Simulation summary

| Compound | Space group | System | Theory | Remark | Result |
|---|---|---|---|---|---|
| W(CH3)3* → W(CH3)2* + CH3* on W(110) | - | - | RPBE//rev-vdW-DF2 | this method puts whole depositions too far uphill | reaction energy (each species adsorbed separately) -0.74 eV |
| amorphous Al2O3 with 7.2 OH per nm² | - | Mo(CO)6 adsorbed on a full inhibitor layer of pivalic acid (bound by tBuCOOH + OH* → C5H9O2* + H2O; 3.6 per nm²), 1.11 nm² cell | transition-state theory on ωB97M-V//r2SCAN+rVV10 | not checked against measurements; one patch of a glass that a learned potential made; the slab has a lower form; with estimated vibrations | log10 of the rate constant of molecular desorption in s⁻¹ (150 °C) 12.9 |
| rhombohedral ZnInGaO4 | R3m | substitutional tantalum on the zinc site, ordered approximant, net defect charge +3 e | HSE06 (partly with r2SCAN force constants) + T-matrix | not checked against measurements; the defect's scattering is probably a little low; a weak resonance can come from the cell's size; the real, disordered material conducts heat much less well | resonant phonon-scattering frequency 1.9 THz |
| initially bare GaN(10-10), after adsorbing 9.1 HF per nm² | - | removal of one surface atom as GaF3(g), 0.99 nm² cell | rev-vdW-DF2//r2SCAN+rVV10 | not checked against measurements; a rebuilt layer, which a real surface needn't reach; an upper bound | removal energy (at the easiest site found, with any ligands taken from the surface) 3.09 eV |
| Ir-substituting P at the [001] symmetric tilt Σ5 (310) grain boundary in CsCl-type IrAl | - | one solute per 0.85 nm² of boundary area | RPBE | not checked against measurements | Rice-Wang change in the work of separation per solute atom (negative if embrittling) (solute left where the cleavage finds it) -0.79 eV |
| amorphous Ga2O3 | - | Ga atom (bonded to 5 O; 3.49 Å from the defect) at interstitial H (charge -1; as H on metal; nearest metals Ga at 1.5 Å, Ga at 2.7 Å, Ga at 2.9 Å, Ga at 3.1 Å and Ga at 3.4 Å) | r2SCAN meta-GGA | not checked against measurements; a learned potential made the glass; usually not the lowest form at this charge; without the cell's charged background, about 0.2 eV higher per unit of positive charge; with the core hole its sign may differ | initial-state Ga 1s binding-energy shift (relative to its element's mean in the defect-free film) -0.17 eV; initial-state Ga 1s binding-energy shift (relative to the same atom without the defect) 0.03 eV |
| orthorhombic TiSi2 | Cmcm | randomly distributed Si vacancies, 12.1 defects per 100 lattice sites, i.e. 18% of the Si sublattice | r2SCAN on PBEsol geometries | - | rough share of the projected density of states at the Fermi level (on Ti) 87 %; rough share of the projected density of states at the Fermi level (on Si) 13 % |
| Ta in place of one Si atom in the top plane of the Si-terminated hexagonal MoSi2(10-11) surface | - | - | rev-vdW-DF2 | - | height of Ta above the clean surface's top atoms 0.01 Å; displacement of Ta from the lattice site 0.07 Å; distance from Ta to the nearest Si 2.63 Å; distance from Ta to the nearest Mo 2.64 Å; Bader charge of Ta 0.70 e; largest displacement of a host atom 0.23 Å |